Computed values

| compound | space group | system | functional | remark | result |
|---|---|---|---|---|---|
| aqueous cleavage of the Si-O bond of Si(CH3)2(OH)-OH (a cluster model of a low-k organosilicate) by OH⁻ | - | 3 extra explicit H2O, [etchant] = 1 M, associative pathway | DLPNO-CCSD(T)/CBS//B3LYP-D4 plus ωB97M-V/SMD solvation | this method missed its lab check; the change with temperature is unreliable | lg(k/s⁻¹) per bond from Eyring theory at 80 °C and c(etchant) = 1 mol/L 1.6 |
| one Nb adatom on free-standing monolayer 1T-PtSe2 with one Pt vacancy | - | - | HSE06+rVV10 on r2SCAN+rVV10 geometries | the same calculation in r2SCAN+rVV10 missed its lab check; may not be converged | E_TS − E_free atom for penetration through the sheet -3.98 eV |
| hydroxylated (0001) surface of α-quartz SiO2 (geminal silanols, 9.7 OH/nm²) | - | ordered monolayer of the aminosilane C11H19NSi (O-H* + R-SiMe2(NMe2) → O-SiMe2R* + HNMe2, R = benzyl), grafting density 3.25 molecules/nm², 2 per simulation cell | rev-vdW-DF2 | - | average number of molecule–surface bonds 1 per molecule; mean molecule–substrate silicon–oxygen bond distance 1.69 Å |
| titanium (Ti) | P6_3/mmc, no. 194 | Pd_i diffusion | PBEsol on r2SCAN geometries | not checked against measurements; a lower path may be missing; activation energies built on it missed their lab check | in-plane migration barrier, (001) plane 0.40 eV; upper limit on the migration energy for diffusion in all three dimensions 0.40 eV |